Calculated properties

| compound | system | method | remark | E$_{seg}$ at the most stable site vs. the same site type in bulk CoSi$_2$ (negative if bound) [eV] |
|---|---|---|---|---|
| Si substituting for Co at the Σ5 (310)[001] symmetric tilt grain boundary in fluorite CoSi2 | solute coverage 1.12 atoms/nm² | DFT (r2SCAN) | not checked against measurements; a lower structure may exist | -1.24 |